Relaxed structures from a DFT study of Pt on Al's site in GaAl7N8 (Cm)

They can include metastable forms and reference structures, such as a clean host or a free molecule. Learned potentials proposed many of the starting structures, and made any amorphous part.

A periodic cell (Al27Ga4N32Pt, charge -1, atomic moments summing to 1.6 μB), relaxed in r2SCAN with forces of up to 0.15 eV/Å left:
64
Lattice="-5.0094 -6.2314 -5.3961 5.0094 -6.2314 5.3961 -5.0098 -6.2314 5.3975" pbc="T T T"
Al -5.029 -7.796 -2.703
N -4.379 -9.337 -1.841
Al -2.483 -9.337 -1.807
N -4.705 -6.23 -1.773
Pt -2.532 -6.231 -1.753
Al -2.483 -3.123 -1.807
N -6.964 -9.324 -0.023
Ga -5.019 -9.342 -0.005
N -1.897 -9.34 0.001
Ga 0.008 -6.23 0.022
N -1.897 -3.12 0.002
N -1.889 -6.23 0.305
Al -7.514 -10.903 0.874
N -4.371 -10.937 0.891
Al -2.494 -10.9 0.886
N 0.608 -10.871 0.916
N -4.406 -7.765 0.942
Al -2.512 -7.814 0.949
N 0.625 -7.834 0.935
Al -2.512 -4.646 0.949
N 0.625 -4.626 0.935
N 0.608 -1.59 0.915
N -6.807 -14.199 2.546
N -6.807 -10.725 2.547
Al -4.971 -14.025 2.678
N -1.926 -14.035 2.679
Al -4.972 -10.898 2.679
N -1.926 -10.888 2.679
Al -0.02 -10.896 2.694
Al -5.015 -7.791 2.716
N -1.893 -7.818 2.741
Al 0.001 -7.797 2.704
Al 0 -4.663 2.704
N -1.894 -4.642 2.741
N -4.408 -15.582 3.605
Al -2.517 -15.564 3.596
N -4.374 -12.462 3.563
Al -2.455 -12.461 3.603
Al -2.517 -9.358 3.596
N 0.63 -9.355 3.555
N -4.408 -9.341 3.605
N -4.378 -6.23 3.558
Al -2.479 -6.23 3.584
N 0.589 -6.23 3.589
Al 2.492 -6.23 3.595
Al -5.003 -15.569 5.399
N -1.934 -12.461 5.435
Al -0.025 -12.462 5.437
Al -5.003 -9.354 5.399
N -1.955 -9.367 5.373
Ga -0.009 -9.35 5.391
Ga -5.008 -6.23 5.395
N -1.898 -6.23 5.38
Al 0.006 -6.23 5.39
N 3.064 -6.23 5.388
Al -2.503 -14.024 6.319
Al -2.503 -10.899 6.318
N 0.603 -10.927 6.338
Al -2.505 -7.788 6.269
N 0.639 -7.755 6.287
Al 2.516 -7.791 6.282
N -1.898 -13.999 8.112
N -1.899 -10.924 8.112
Al -0.005 -10.901 8.112

A periodic cell (Al27Ga4N32Pt, charge -3), relaxed in r2SCAN with forces of up to 0.19 eV/Å left:
64
Lattice="-5.0094 -6.2314 -5.3961 5.0094 -6.2314 5.3961 -5.0098 -6.2314 5.3975" pbc="T T T"
Al -4.971 -7.785 -2.685
Pt -2.948 -6.205 -2.115
Al -7.507 -9.353 -1.795
N -4.388 -9.37 -1.834
Al -2.484 -9.289 -1.803
Al -2.487 -3.177 -1.802
Ga -10.01 -12.461 0.01
N -1.938 -12.463 0.001
Ga -5.027 -9.35 0.006
N -6.969 -9.347 -0.002
N -1.898 -9.329 -0.002
N -1.896 -3.132 -0.002
N -1.865 -6.231 0.196
N -4.346 -10.941 0.883
Al -2.474 -10.884 0.889
N 0.583 -10.844 0.886
Al -2.496 -7.767 0.895
N 0.62 -7.833 0.933
Al -2.497 -4.694 0.894
N 0.62 -4.627 0.933
N 0.585 -1.614 0.889
Al -7.526 -10.956 0.969
N -4.403 -7.769 0.958
N -6.71 -14.24 2.577
N -6.701 -10.681 2.572
N -1.916 -14.088 2.659
Al -4.921 -14.009 2.695
Al -4.914 -10.913 2.694
Al 0.047 -10.912 2.714
N -1.911 -10.837 2.66
Al -5.016 -7.807 2.73
N -1.899 -7.797 2.721
Al -0.01 -7.785 2.694
N -1.898 -4.663 2.721
Al -0.009 -4.673 2.694
N -4.377 -15.588 3.614
N -4.267 -12.462 3.559
Al -2.275 -12.463 3.613
N -4.375 -9.335 3.615
Al -2.494 -9.339 3.601
N 0.618 -9.317 3.562
N -4.382 -6.23 3.559
Al -2.482 -6.23 3.587
N 0.592 -6.229 3.587
Al 2.495 -6.232 3.603
N -0.047 -12.468 3.694
Al -5.008 -15.554 5.386
Ga -5.013 -12.461 5.363
Al -5.006 -9.368 5.386
N -1.96 -9.345 5.394
Ga -0.018 -9.342 5.402
N -1.883 -6.23 5.371
Al 0.014 -6.23 5.394
N -1.966 -12.462 5.521
Al -0.053 -12.462 5.493
Al -2.514 -14.043 6.344
Al -2.514 -10.881 6.344
N 0.66 -7.751 6.28
Al 2.532 -7.809 6.284
N 0.606 -10.923 6.354
Al -2.514 -7.736 6.365
N -1.902 -14.007 8.14
N -1.901 -10.92 8.139
Al -0.007 -10.886 8.125
